cubic ScHf3N4 (space group Pm-3m), (100) face
functional: r2SCAN meta-GGA
surface energy: 1.62 J/m²

tetragonal LiTi4N5 (space group I4/m), (310) face
functional: r2SCAN meta-GGA
surface energy: 1.36 J/m²